Calculated properties

With PET-OMat-S (machine-learned potential), we obtain for orthorhombic Hf3CoGe2 (space group Pnma, #62) a volume of 17.9 Å³/atom.

Calculations on a neutral Ru vacancy in KRuO3 (space group R-3) (70-atom cell, from the pure elements) with hybrid DFT (HSE06) (remark: doubtful: it includes the strain energy of another functional's geometry) yield a formation energy of 4.66 eV.

With MACE-MPA-0 (machine-learned potential), we obtain for the point defect V_{Mn}[0] (8-fold site) in trigonal Mn4FeGe3 (space group P-31m, #162) (relative to the pure elements, supercell of 32 atoms) a formation energy of 0.73 eV.

Calculations on the (110) surface of half-Heusler TiRhSb (space group F-43m) (6.4 Å film) with BEEF-vdW yield a surface energy of 1.54 J/m2.

With DFT-LDA, we obtain for the point defect Re_{Mo} (site 4 of 4) in trigonal Mo4S7Te (space group P3m1, #156) (site fraction 1/12) a calculated widest gap near the Fermi level of 0.324 eV and a calculated gap between filled and empty levels of 0.000 eV.

With hybrid DFT (HSE06), we obtain for the point defect Nb_{Ta} in a sheet of tantalum carbosulfide (site fraction 1/14) a substitution energy of 0.05 eV.

With HISS, we obtain for a neutral C vacancy in Ta3NbC2N2 (space group P-6m2) (32-atom cell) a density of states within about 0.4 eV of the Fermi level of 0.358 states/eV per atom.

With DFT (r2SCAN), we obtain for the (001) face of beta-iron monoboride (film 5.9 angstroms in thickness) a calculated band gap of 0.00 eV. Experiment gives bulk FeB (Pnma) a band gap of 0 eV (a metal, no gap).

With DFT (PBEsol), we obtain for tetragonal dicobalt germanide (space group P4/nmm, #129) a volume of 11.8 Å³/atom.

Calculations on the point defect Mg_{Ca} in orthorhombic CaCu2O3 (space group Pmmn, #59) (site fraction 1/8) with DFT (PBEsol) yield a density of states within about 0.4 eV of the Fermi level of 0.285 states/eV per atom.

With DFT (PBEsol), we obtain for the (010) face of orthorhombic Ca2PF (space group Pmmn, #59) (film 4.2 angstroms in thickness) an ionization energy of 2.49 eV.

With PET-MAD-S 1.6 (machine-learned potential), we obtain for the point defect Br_{B} in AlB2-type magnesium diboride (space group P6/mmm, #191) (site fraction 1/48) a substitution energy of 2.77 eV.

Calculations on the point defect Ag_{Au} in orthorhombic Fr4AuBr3 (space group Cmmm, #65) (site fraction 1/4) with DFT (PBEsol) yield a substitution energy of 0.77 eV.

With v2-sregTM, we obtain for trigonal Co11Pd3 (space group P3m1, #156) a density of states within about 0.4 eV of the Fermi level of 0.835 states/eV per atom, a spin polarisation near the Fermi level of -62.16 % and a largest spin moment on one atom of 1.805 μB.

Calculations on the point defect Sc_{i}[0] in monoclinic Sc6As5Se (space group C2/m, #12) (36-atom supercell) with hybrid DFT (HSE06) yield a density of states within about 0.4 eV of the Fermi level of 0.306 states/eV per atom.

With hybrid DFT (HSE06), we obtain for the point defect As_{Sb}[0] in trigonal InAl3As3Sb (space group P3m1, #156) (relative to the pure elements, supercell of 32 atoms) a formation energy of -0.74 eV.